Simulation summary

Q: What does r2SCAN meta-GGA give for B-substituted beta-Ga2O3 (C2/m, Ga-site fraction 1.67%, dopant concentration 6.3×10²⁰ cm⁻³) (periodic supercell, dopant charge state q = 0, site next to 4 O, undoped r2SCAN cell parameters, site point group m, SOC not included) (remark: not checked against measurements; another form is close in energy, and other methods may prefer it)?
A: The impurity scattering potential for electrons (rms matrix element times cell volume) at q = 0.56 Å⁻¹ and 0.92 eV from the conduction band edge is 66 eV Å³.

Q: What does r2SCAN meta-GGA give for β-Ga2O3 (C2/m) with Y on 1.67% of the Ga sites (6.3×10²⁰ cm⁻³) (periodic array of neutral dopants, site beside 6 O, at the undoped r2SCAN lattice, no spin-orbit coupling) (remark: not checked against measurements)?
A: The impurity scattering potential for electrons (rms matrix element times cell volume) at q = 0.56 Å⁻¹ and 0.92 eV from the conduction band edge is 27 eV Å³.